Calculated properties

1. beta-silicon nitride, P_Si–V_N complex, charge -3, spin 1/2, on the N site with 3 Si at a mean 1.74 Å, about Cs symmetry, nucleus: N with 2 Si at 1.62 to 1.63 Å, 2.75 Å from the atom with the most spin: PBEsol on HSE06 geometries (remark: its atoms moved far from the named sites) isotropic ¹⁴N hfcc 43.3 MHz, nitrogen-14 anisotropic hyperfine parameter (A∥ − a)/2 5.81 MHz, quadrupolar coupling constant CQ for nitrogen-14 -1.23 MHz, integrated spin magnetization in the atom's Voronoi volume 0.137 electrons